First-principles data

Compound & Space group & System & Method & Result \\
\hline
BiPO4 & C2 & start: r²SCAN & G0W0@r2SCAN & least direct gap by G0W0 from r2SCAN 5.91 eV; excess of the least direct gap over the band gap by G0W0 from r2SCAN 0.00 eV \\
Pt-Ag compound PtAg3 & Pm-3m, no. 221 & - & DFT-r2SCAN & formation energy 0.0 eV/atom \\
sodium palladium arsenide (Na2PdAs) & Cmcm, no. 63 & - & r2SCAN+rVV10 & theoretical band gap 0.0 eV \\
lithium iron oxide (Li3FeO4) & Cmmm, no. 65 & - & r2SCAN+U & formation energy -1.7 eV/atom \\
protactinium iridium antimonide (Pa3Ir3Sb4) & I-43d, no. 220 & element: Sb & r2SCAN, harmonic & root-mean-square displacement of Sb along one axis at 298 K by r2SCAN 0.071 Å \\
lanthanum ruthenium silicide (LaRuSi3) & I4mm, no. 107 & - & DFT-r2SCAN & spread of the superconducting gap over the Fermi surface in r2SCAN 46 %; coherence length without defects in r2SCAN 512 nm; London penetration depth without defects in r2SCAN 56 nm; product of λ and the phonons' mean square energy in r2SCAN 298 meV²; logarithmic mean energy of the phonons that couple in r2SCAN 21.1 meV \\
titanium platinum antimonide (TiPtSb) & F-43m, no. 216 & - & r2SCAN+rVV10 & volume 20 Å³/atom \\
rubidium gold antimonide (Rb3Au3Sb2) & R-3m, no. 166 & - & DFT-r2SCAN & magnetic moment 0.0 μB/atom \\
BH6ISr2 & Pmm2, no. 25 & - & DFT-r2SCAN & theoretical band gap 4.0 eV \\
Li4CaAs2 & P63/mmc & temperature: 600, bands: hse06, doping: 20 & Boltzmann transport with scattering in proportion to the density of states (r2SCAN's bands fitted to HSE06's, with spin-orbit coupling) & Seebeck coefficient with 10²⁰ electrons per cm³ at 600 K, with scattering in proportion to the density of states -233 μV/K; Seebeck coefficient with 10²⁰ holes per cm³ at 600 K, with scattering in proportion to the density of states 77 μV/K \\
Na3BN2 & Immm & - & DFT-r2SCAN & magnetic moment 0.0 μB/atom \\
Cu-Be compound Cu2Be & I4/mmm, no. 139 & - & DFT-r2SCAN & phonon-limited resistivity at 300 K along the best direction in r2SCAN 3.71 μΩ cm; ratio of the highest to the lowest resistivity by direction in r2SCAN 1.4; phonon-limited resistivity at 77 K by Ziman's formula in r2SCAN 0.53 μΩ cm; rise of the phonon-limited resistivity with temperature at 300 K in r2SCAN 0.40 % per K; Drude lifetime of the electrons at 300 K 15.8 fs; plasma energy in r2SCAN 8.68 eV \\
BrCaH & R-3m, no. 166 & - & r2SCAN+rVV10 & magnetic moment 0.0 μB/atom \\
Rb2HfS3 & Cmcm & - & r2SCAN+rVV10 & volume 30 Å³/atom \\
anti-Ruddlesden-Popper Ba4OSb2 & I4/mmm, no. 139 & - & DFT-r2SCAN & formation energy -1.8 eV/atom \\
RaPt2O4 & I41/a & - & DFT-r2SCAN & volume 16 Å³/atom \\
silver cadmium vanadium oxide (AgCdVO4) & P-42_1m, no. 113 & - & TASK & theoretical excess of the least direct gap over the band gap in TASK 0.12 eV \\
scandium titanium tantalum oxide (ScTiTaO6) & C2/m, no. 12 & - & DFT-r2SCAN & electronic permittivity 5.41; lowest optical vibration at Γ 49 cm⁻¹; highest vibration at Γ, with the longitudinal shift 841 cm⁻¹; mean frequency of the polar vibrations 205 cm⁻¹ \\
Ba-Au compound BaAu & Fm-3m, no. 225 & - & DFT-PBEsol & logarithmic mean energy of the phonons that couple 6.5 meV; product of λ and the phonons' mean square energy 17 meV² \\
Th2N2Te & P-3m1 & - & DFT-r2SCAN & magnetic moment 0.0 μB/atom \\
SbTe2 & P-3m1, no. 164 & - & r2SCAN+rVV10, for the best-conducting or the mean polarisation & energy of the lowest plasmon for the best-conducting or the mean polarisation 6.61 eV \\
zinc indium chloride (ZnIn2Cl4) & Pnma, no. 62 & - & DFT-HSE06 & theoretical band gap 4.1 eV \\
Pd-Ag-Cd-In compound PdAg4Cd2In2 & Fmmm, no. 69 & - & r2SCAN, for the best-conducting or the mean polarisation & energy of the lowest plasmon for the best-conducting or the mean polarisation 8.45 eV \\
niobium indium carbide (Nb2In7C) & R3m, no. 160 & - & DFT-r2SCAN & formation energy -0.2 eV/atom \\
lead magnesium selenide (PbMgSe2) & Pmn2_1, no. 31 & - & DFT-r2SCAN & electronic permittivity 9.82 \\
hafnium titanium molybdenum boride (HfTiMoB2) & Amm2, no. 38 & - & isotropic Eliashberg theory in PBEsol & superconducting temperature by isotropic Eliashberg theory 0.9 K \\
half-Heusler AuBiCa & - & - & DFT-r2SCAN & Fermi velocity 5.72 10⁵ m/s \\
InPSZn & Pca2_1, no. 29 & - & DFT-HSE06 & volume 23 Å³/atom \\
B5CK & Pnma, no. 62 & - & r2SCAN+rVV10 & magnetic moment 0.0 μB/atom \\
Au2BaO16S4 & C2/m, no. 12 & - & G0W0 with spin-orbit coupling & theoretical band gap 4.7 eV \\
vanadium iron hydride (V2FeH2) & I4/mmm, no. 139 & - & DFT-r2SCAN & energy above competing phases 69 meV/atom \\
GaPS4Zn4 & I-4, no. 82 & - & DFT-r2SCAN & electron effective mass 0.20 m_e \\